Calculated properties

At the a mean-field microkinetic model on r²SCAN+rVV10//rev-vdW-DF2 (worse than guessing on published processes) level, thermal Rh ALD on Rh(111) with ethylcyclopentadienylrhodium dicarbonyl pulsed first and (CH3)2NNH2 second (doses: 10 Pa for 2 s then 100 Pa for 10 s, with 5 s purges) (remark: this model missed its lab check; the model has no sink for the precursor's carbon, so any that stays limits growth; the slab's lower magnetic state isn't used; no growth of Rh, with solid C favoured; that may be false, as this functional puts deposition too far uphill; not yet steady) shows a net number of Rh atoms deposited per unit area per cycle at 100 °C of 0.00 atoms/nm².